1. Mo1 S2 Se2 Ta1, N_S defect (next to 2 Mo and 1 Ta) in a sheet, 1 of 12 replaced: r²SCAN+SOC (remark: doubtful: it includes the strain energy of another functional's geometry) substitutional energy 1.75 eV
2. Mg2 Pd1 Sn2, (101)-cut slab, thickness ≈ 9 Å, indices referred to the ordered cell, In substituted for the outermost Mg: PBEsol work function Φ 4.18 eV
3. Al1 Ga1 Se4 Tl2 (space group I-42m): MS0 electron effective mass m* 0.31 m0
4. Al4 In1 P4 Sb1 (space group R3m), neutral In_Al defect (site 4 of 4), 40-atom simulation cell, with respect to the elemental phases: r2SCAN E_f 0.61 eV
5. Pd7 Rh1 (space group Fm-3m), Pt_Rh defect, 1 of 4 replaced: r2SCAN (remark: doubtful: it includes the strain energy of another functional's geometry) substitutional energy -0.49 eV
6. Ga4 S1 Se3 (space group Cm), freestanding sheet, layer count 2: LDA cleavage energy 0.15 J/m2
7. Hf3Zr3In (space group P63/m), neutral Hf vacancy, 28-atom cell: PBEsol average DOS within approximately ±0.4 eV of the Fermi level 1.041 states/eV per atom
8. C1 La1 Sc1 (space group Pmmn), Ba_La defect, 1 of 12 replaced: r2SCAN substitutional energy 0.77 eV
9. β-HgS (space group F-43m), Au substituting for Hg, 1 in 27: PET-OMat-S (machine-learned potential) substitutional energy 0.89 eV
10. TiNbAlN (space group P-6m2), neutral Nb-on-Al antisite (next to 6 Al and 6 Nb), 32-atom cell, from the pure elements: HSE06 (remark: doubtful: it includes the strain energy of another functional's geometry) E_f 0.90 eV
11. Hf3 Ru4 Ta1 (space group P4/mmm), Mn_Hf defect (site 2 of 2), 1 of 12 replaced: r2SCAN average DOS within approximately ±0.4 eV of the Fermi level 0.407 states/eV per atom, spin polarisation of the electronic states near the Fermi level 10.78 %, total spin magnetic moment of the cell 5.375 μB, highest spin magnetic moment among all atomic sites 4.199 μB
12. Ge1 S5 Sc5 (space group C2/m): r²SCAN+D3(BJ)-ATM average DOS within approximately ±0.4 eV of the Fermi level 0.214 states/eV per atom
13. Ir1 Rh3 (space group Pm-3m), (111) slab, t_film = 6.6 Å: r2SCAN work function Φ 5.13 eV
14. Tl2PtCl4Br2 (space group I4/mmm): HISS computed bandgap energy 2.97 eV
15. Ba1 Cd2 Rb2 S2 Se2 (space group Cm): PET-MAD-S 1.6 (machine-learned potential) Hill shear modulus 9.94 GPa, polycrystalline Young's modulus (Hill) 25.18 GPa, highest phonon frequency at q = 0 for the cell used in the calculation 274.3 cm^-1, energy of mixing ΔE_mix (reference states: Rb2BaCd2Se4 and Rb2BaCd2S4, both in space group C2/m) 2.073 meV/atom, Poisson's ratio (Voigt–Reuss–Hill average) 0.266, longitudinal wave velocity of the polycrystalline aggregate 2.707 km s⁻¹
16. TaW2MoSe8 (space group P-6m2), neutral Mo-on-W antisite, 36-atom cell: r2SCAN average DOS within approximately ±0.4 eV of the Fermi level 0.206 states/eV per atom
17. Fe3 Ir8 (space group C2/m), (100) slab, t_film = 4.1 Å: PBEsol γ_surf 3.28 J/m2
18. BaLa2Co (space group P-3m1): LDA average DOS within approximately ±0.2 eV of the Fermi level 1.061 states/eV per atom, Fermi-surface average of vF 2.502 10⁵ m/s
19. Ca2ZnO3 (space group Immm), neutral O vacancy (site 2 of 2), 30-atom cell: r²SCAN+D3(BJ) computed max. energy gap near EF 2.248 eV, computed energy gap between occupied and unoccupied states 2.248 eV
20. Ag2 Ge1 S4 Sb1 (space group Pmn2_1), Se_S defect (site 2 of 3), 1 of 16 replaced: HSE06 (remark: doubtful: the cells may differ in a second way, such as a distortion that only some of them made, so their differences needn't come from the stated change) average DOS within approximately ±0.4 eV of the Fermi level 0.106 states/eV per atom
21. Al2 As1 Ga2 P3 (space group Pm), neutral v_As defect, cell size N_atoms = 32: r2SCAN average displacement of first-nearest-neighbor atoms away from the defect site -0.186 Å, maximum atomic displacement in the host lattice 0.416 Å
22. As1 N2 S1 Zr4 (space group P-6m2): r2SCAN computed bandgap energy 0.00 eV
23. Hf3 Pt1 Se8 (space group P-3m1), neutral Pt_Se defect (site 4 of 4), cell size N_atoms = 48: rVV10 (remark: doubtful: the result may have an error that comes from the set-up or the analysis) average DOS within approximately ±0.4 eV of the Fermi level 0.135 states/eV per atom
24. MgHgZn3Te5 (space group Cm), neutral Mg-on-Zn antisite (site 3 of 3), 30-atom cell: r2SCAN computed max. energy gap near EF 1.014 eV, computed energy gap between occupied and unoccupied states 1.014 eV